1. Cu1 Sn1 V2 (#123): r2SCAN ρλ along the worst axis 19.9 ×10⁻¹⁶ Ω m²
2. K2 Np3 O12 Pt1 (#166): r2SCAN+U formation enthalpy -2.40 eV/atom
3. Br6 La1 Pu1 Rb1 (#163): r2SCAN+U hull distance 25 meV per atom, mass density 4.14 g/cm³
4. Lu2 Ni12 P7 (#174): r2SCAN unscreened Drude plasma frequency ħω_p 1.91 eV, lowest unscreened intraband plasma energy over electric-field directions 1.20 eV, lowest bulk plasmon energy 20.29 eV, plasmonic quality factor −ε$_{1}$/ε$_{2}$ at 633 nm 0.01, solar energy absorption of an opaque layer 46 %, VLT (10 nm film) 33 %